Q: What does r2SCAN+rVV10 give for wurtzite AlN with Mg on 8.33% of the cation sites and Zr on 8.33% of the cation sites (stress-free, one quasi-random Al40Mg4Zr4N48 cell)?
A: The stiffened longitudinal acoustic velocity along c is 9.86 km s⁻¹.

Task: estimate the DFT-LDA result for wurtzite GaN with B on 4.17% of the cation sites ((0001) film at +2% biaxial strain, one quasi-random Ga46B2N48 cell) (remark: not checked against measurements).
Answer: stiffened longitudinal acoustic velocity along c 8.01 km s⁻¹

Q: What does r2SCAN meta-GGA give for wurtzite ZnO with lanthanum substituted on 8.33% of cation sites and a compensating cation-vacancy concentration of 4.17% of cation sites (σ = 0, single SQS configuration, Zn42La4O48) (remark: not checked against measurements)?
A: The stiffened longitudinal acoustic velocity along c is 6.06 km s⁻¹.

Task: estimate the DFT-LDA result for wurtzite-structure Al0.75Sc0.25N with 6.25% anion-site occupancy by oxygen and 2.08% charge-compensating metal-site vacancies ((0001) film, equibiaxial strain +1%, one SQS realization, cell contents Al35Sc12N45O3) (remark: not checked against measurements).
Answer: stiffened longitudinal acoustic velocity along c 8.88 km s⁻¹

Q: What does r2SCAN+rVV10 give for wurtzite Al0.75Sc0.25N with Zn on 4.17% of the cation sites and Zr on 4.17% of the cation sites (stress-free, one quasi-random Al32Sc12Zr2Zn2N48 cell)?
A: The stiffened longitudinal acoustic velocity along c is 8.80 km s⁻¹.

Q: What does DFT-LDA give for wurtzite AlN doped with 25% B on the cation sites, with the dopants aligned in continuous columns along the c axis (Al36B12N48 supercell, cell shape and volume relaxed to zero stress)?
A: The stiffened longitudinal acoustic velocity along c is 10.99 km s⁻¹.

Task: estimate the r2SCAN+rVV10 result for wurtzite GaN with 50% Sc on the cation sublattice ((0001) film, equibiaxial strain -2%, one SQS realization, cell contents Ga24Sc24N48) (remark: not checked against measurements).
Answer: stiffened longitudinal acoustic velocity along c 6.97 km s⁻¹

Task: estimate the r2SCAN+rVV10 result for Mg-Ge co-doped wurtzite GaN with 8.33% Mg and 8.33% Ge on the cation sites (σ = 0, single SQS configuration, Ga40Mg4Ge4N48) (remark: not checked against measurements).
Answer: stiffened longitudinal acoustic velocity along c 8.08 km s⁻¹

Task: estimate the DFT-LDA result for Mg-Zr co-doped wurtzite AlN with 16.7% Mg and 16.7% Zr on the cation sites ((0001) film, equibiaxial strain +3%, one SQS realization, cell contents Al32Mg8Zr8N48) (remark: not checked against measurements).
Answer: stiffened longitudinal acoustic velocity along c 7.98 km s⁻¹

Q: What does DFT (PBEsol) give for wurtzite GaN with Mg on 4.17% of the cation sites and Nb on 2.08% of the cation sites (stress-free, one quasi-random Ga45Mg2NbN48 cell) (remark: not checked against measurements)?
A: The stiffened longitudinal acoustic velocity along c is 7.80 km s⁻¹.

Task: estimate the r2SCAN meta-GGA result for wurtzite AlN with Zn on 6.25% of the cation sites and compensating vacancies on 2.08% of the N sites (σ = 0, single SQS configuration, Al45Zn3N47).
Answer: stiffened longitudinal acoustic velocity along c 10.57 km s⁻¹

Task: estimate the HSE06 hybrid DFT result for wurtzite GaN doped with 25% Sc on the cation sites, with the dopants aligned in continuous columns along the c axis (Ga36Sc12N48 supercell, cell shape and volume relaxed to zero stress) (remark: not checked against measurements).
Answer: stiffened longitudinal acoustic velocity along c 7.55 km s⁻¹

Task: estimate the DFT-LDA result for Mg-Nb co-doped wurtzite GaN with 16.7% Mg and 8.33% Nb on the cation sites (σ = 0, single SQS configuration, Ga36Mg8Nb4N48) (remark: not checked against measurements).
Answer: stiffened longitudinal acoustic velocity along c 7.56 km s⁻¹

Task: estimate the DFT (PBEsol) result for wurtzite Al0.67Sc0.33N with 16.7% Y on the cation sublattice ((0001) film, equibiaxial strain +2%, one SQS realization, cell contents Al24Sc16Y8N48) (remark: not checked against measurements).
Answer: stiffened longitudinal acoustic velocity along c 7.44 km s⁻¹

Q: What does r2SCAN meta-GGA give for wurtzite GaN with substitutional Zn (4.17% of cations) and substitutional O (4.17% of anions) (σ = 0, single SQS configuration, Ga46Zn2N46O2) (remark: not checked against measurements)?
A: The stiffened longitudinal acoustic velocity along c is 8.04 km s⁻¹.

Q: What does r2SCAN+rVV10 give for wurtzite AlN with Mg on 16.7% of the cation sites and Hf on 16.7% of the cation sites ((0001) film at +1% biaxial strain, one quasi-random Al32Mg8Hf8N48 cell) (remark: not checked against measurements)?
A: The stiffened longitudinal acoustic velocity along c is 7.55 km s⁻¹.

Q: What does r2SCAN meta-GGA give for wurtzite ZnO with 66.7% Mg on the cation sublattice ((0001) film, equibiaxial strain -1%, one SQS realization, cell contents Mg32Zn16O48) (remark: not checked against measurements)?
A: The stiffened longitudinal acoustic velocity along c is 7.64 km s⁻¹.

Q: What does DFT-LDA give for wurtzite Al0.67Sc0.33N with 8.33% Ga on the cation sublattice ((0001) film, equibiaxial strain -2%, one SQS realization, cell contents Al28Sc16Ga4N48) (remark: not checked against measurements)?
A: The stiffened longitudinal acoustic velocity along c is 8.70 km s⁻¹.

Q: What does r2SCAN+rVV10 give for wurtzite AlN with 25% Er on the cation sublattice (σ = 0, single SQS configuration, Al36Er12N48)?
A: The stiffened longitudinal acoustic velocity along c is 7.51 km s⁻¹.

Q: What does DFT (PBEsol) give for wurtzite AlN with silicon substituted on 6.25% of cation sites and a compensating cation-vacancy concentration of 2.08% of cation sites ((0001) film, equibiaxial strain +3%, one SQS realization, cell contents Al44Si3N48) (remark: not checked against measurements)?
A: The stiffened longitudinal acoustic velocity along c is 9.96 km s⁻¹.

Q: What does DFT-LDA give for wurtzite Al0.75Sc0.25N with 8.33% In on the cation sublattice (σ = 0, single SQS configuration, Al32Sc12In4N48)?
A: The stiffened longitudinal acoustic velocity along c is 8.56 km s⁻¹.

Q: What does DFT (PBEsol) give for Be-Hf co-doped wurtzite GaN with 12.5% Be and 12.5% Hf on the cation sites (σ = 0, single SQS configuration, Ga36Be6Hf6N48) (remark: not checked against measurements)?
A: The stiffened longitudinal acoustic velocity along c is 6.76 km s⁻¹.

Task: estimate the r2SCAN meta-GGA result for Zn-Ti co-doped wurtzite AlN with 16.7% Zn and 16.7% Ti on the cation sites ((0001) film, equibiaxial strain -1%, one SQS realization, cell contents Al32Zn8Ti8N48) (remark: not checked against measurements).
Answer: stiffened longitudinal acoustic velocity along c 9.34 km s⁻¹

Task: estimate the r2SCAN+rVV10 result for wurtzite Al0.75Sc0.25N with Y on 8.33% of the cation sites ((0001) film at +1% biaxial strain, one quasi-random Al32Sc12Y4N48 cell) (remark: not checked against measurements).
Answer: stiffened longitudinal acoustic velocity along c 8.60 km s⁻¹

Q: What does r2SCAN meta-GGA give for wurtzite GaN with Zn on 8.33% of the cation sites and Nb on 4.17% of the cation sites (stress-free, one quasi-random Ga42Zn4Nb2N48 cell) (remark: not checked against measurements)?
A: The stiffened longitudinal acoustic velocity along c is 7.81 km s⁻¹.

Q: What does DFT-LDA give for wurtzite AlN with 8.33% In on the cation sublattice ((0001) film, equibiaxial strain +1%, one SQS realization, cell contents Al44In4N48) (remark: not checked against measurements)?
A: The stiffened longitudinal acoustic velocity along c is 9.92 km s⁻¹.

Task: estimate the DFT-LDA result for Ca-Hf co-doped wurtzite GaN with 4.17% Ca and 4.17% Hf on the cation sites (σ = 0, single SQS configuration, Ga44Ca2Hf2N48) (remark: not checked against measurements).
Answer: stiffened longitudinal acoustic velocity along c 7.50 km s⁻¹

Task: estimate the r2SCAN meta-GGA result for wurtzite AlN with 33.3% Yb on the cation sublattice (σ = 0, single SQS configuration, Al32Yb16N48).
Answer: stiffened longitudinal acoustic velocity along c 6.66 km s⁻¹

Q: What does DFT-LDA give for Sr-Ge co-doped wurtzite GaN with 25% Sr and 25% Ge on the cation sites (σ = 0, single SQS configuration, Ga24Sr12Ge12N48) (remark: not checked against measurements; the gap is narrow, which makes responses unsure)?
A: The stiffened longitudinal acoustic velocity along c is 6.42 km s⁻¹.

Q: What does r2SCAN meta-GGA give for Zn-Ta co-doped wurtzite GaN with 16.7% Zn and 8.33% Ta on the cation sites (σ = 0, single SQS configuration, Ga36Zn8Ta4N48) (remark: not checked against measurements)?
A: The stiffened longitudinal acoustic velocity along c is 7.26 km s⁻¹.

Task: estimate the r2SCAN+rVV10 result for Be-Sn co-doped wurtzite AlN with 4.17% Be and 4.17% Sn on the cation sites (σ = 0, single SQS configuration, Al44Be2Sn2N48).
Answer: stiffened longitudinal acoustic velocity along c 10.71 km s⁻¹

Task: estimate the DFT (PBEsol) result for wurtzite Zn0.67Mg0.33O with titanium substituted on 2.08% of cation sites and a compensating cation-vacancy concentration of 2.08% of cation sites (σ = 0, single SQS configuration, Zn30Mg16TiO48) (remark: not checked against measurements).
Answer: stiffened longitudinal acoustic velocity along c 6.34 km s⁻¹